Task: estimate the phonons alone in r²SCAN, at 300 K result for Ni3InGa2 (space group P6/mmm).
Answer: mean free path of electrons at 300 K in r2SCAN 16.8 nm

Task: estimate the phonons alone in r²SCAN, at 300 K result for SrErS2 (space group R-3m).
Answer: mean free path of electrons at 300 K in r2SCAN 8.7 nm

Task: estimate the phonons alone in r²SCAN, at 300 K result for Ag3Au2In (space group R32).
Answer: mean free path of electrons at 300 K in r2SCAN 14.5 nm

Q: What does phonons alone in r²SCAN, at 300 K give for Na3NdAs (space group P4/nmm)?
A: The mean free path of electrons at 300 K in r2SCAN is 15.3 nm.

Task: estimate the phonons alone in r²SCAN, at 300 K result for Mg2Ni9Ga8 (space group R-3m).
Answer: mean free path of electrons at 300 K in r2SCAN 15.4 nm

Task: estimate the phonons alone in r²SCAN, at 300 K result for YIn6HfO12 (space group R-3).
Answer: mean free path of electrons at 300 K in r2SCAN 17.4 nm

Q: What does phonons alone in r²SCAN, at 300 K give for Re4Pt3 (space group P-3m1)?
A: The mean free path of electrons at 300 K in r2SCAN is 3.2 nm.

Task: estimate the phonons alone in r²SCAN, at 300 K result for Mg10N (space group C2/m).
Answer: mean free path of electrons at 300 K in r2SCAN 15.5 nm

Task: estimate the phonons alone in r²SCAN, at 300 K result for Li2Ni6RhH9 (space group P-31m).
Answer: mean free path of electrons at 300 K in r2SCAN 8.8 nm

Q: What does phonons alone in r²SCAN, at 300 K give for KHg (space group P-1)?
A: The mean free path of electrons at 300 K in r2SCAN is 9.8 nm.

Q: What does phonons alone in r²SCAN, at 300 K give for Sc3ZnAl7Ge (space group Cmcm)?
A: The mean free path of electrons at 300 K in r2SCAN is 13.4 nm.

Q: What does phonons alone in r²SCAN, at 300 K give for DyCo2B2 (space group I4/mmm)?
A: The mean free path of electrons at 300 K in r2SCAN is 12.5 nm.

Q: What does phonons alone in r²SCAN, at 300 K give for Y2BiO (space group P4/nmm)?
A: The mean free path of electrons at 300 K in r2SCAN is 4.8 nm.

Q: What does phonons alone in r²SCAN, at 300 K give for Mg3Zr8N11 (space group R-3m)?
A: The mean free path of electrons at 300 K in r2SCAN is 3.9 nm.

Task: estimate the phonons alone in r²SCAN, at 300 K result for Ti4VB4C3 (space group P-3m1).
Answer: mean free path of electrons at 300 K in r2SCAN 7.9 nm

Q: What does phonons alone in r²SCAN, at 300 K give for LiCaYPd2 (space group Pnma)?
A: The mean free path of electrons at 300 K in r2SCAN is 7.7 nm.

Task: estimate the phonons alone in r²SCAN, at 300 K result for Lu3SnSe2 (space group Immm).
Answer: mean free path of electrons at 300 K in r2SCAN 9.6 nm

Q: What does phonons alone in r²SCAN, at 300 K give for YMg3Hf12C4N12 (space group Im-3m)?
A: The mean free path of electrons at 300 K in r2SCAN is 11.2 nm.

Q: What does phonons alone in r²SCAN, at 300 K give for PaB4 (space group P4/mbm)?
A: The mean free path of electrons at 300 K in r2SCAN is 9.6 nm.

Task: estimate the phonons alone in r²SCAN, at 300 K result for Sm3Pd4As4 (space group Immm).
Answer: mean free path of electrons at 300 K in r2SCAN 4.3 nm

Q: What does phonons alone in r²SCAN, at 300 K give for Zr2B2N (space group P-6m2)?
A: The mean free path of electrons at 300 K in r2SCAN is 8.9 nm.

Task: estimate the phonons alone in r²SCAN, at 300 K result for Zr8C3N4 (space group C2/m).
Answer: mean free path of electrons at 300 K in r2SCAN 10.6 nm

Task: estimate the phonons alone in r²SCAN, at 300 K result for Sn4Sb (space group R-3m).
Answer: mean free path of electrons at 300 K in r2SCAN 6.9 nm

Q: What does phonons alone in r²SCAN, at 300 K give for Ta3Be2GaC (space group Fd-3m)?
A: The mean free path of electrons at 300 K in r2SCAN is 3.1 nm.